threefold-coordinated Si atom bonded to two Si and one O near the interface in HfO2 on Si(001) with a nitrided SiO2 interlayer, 0.4 Å into the Si from interface 1, the upper (001) face of Si against SiO2, total charge 0, reaction: Si• + H2 → Si-H + H by HSE06 + transition-state theory with a kT/h prefactor (remark: one path at one site in one model; the released atom ends up bonded, not free; this method missed its lab check) => log10 of the zero-point-corrected forward rate per second (at 125 °C) 3.7, log10 of the zero-point-corrected forward rate per second (at 400 °C) 7.7
SiO2 on Si0.75Ge0.25(001) coherently strained to Si, Si dangling bond (backed by two Si and one Ge, a centre of the Pb family) near the interface, 0.9 Å into the Si0.75Ge0.25 from interface 1, total charge 0, reaction: Si-H + H2O → Si-OH + H2 by RPBE + transition-state theory with a kT/h prefactor (remark: one path at one site in one model; an end point may not be fully relaxed; the reactants have a lower arrangement; not checked against measurements) => log10 of the zero-point-corrected forward rate per second (at 125 °C) -1.0, log10 of the zero-point-corrected forward rate per second (at 400 °C) 4.9
O_3≡Si• defect near the interface of SiO2 on the polar faces of 4H-SiC, 4.6 Å into the amorphous SiO2 from interface 1, the Si face, (0001), of 4H-SiC against SiO2, total charge 0, reaction: Si• + H2 → Si-H + H by RPBE + transition-state theory with a kT/h prefactor (remark: one path at one site in one model; the same calculation in HSE06 missed its lab check) => log10 of the zero-point-corrected forward rate per second (at 125 °C) 7.1, log10 of the zero-point-corrected forward rate per second (at 400 °C) 9.7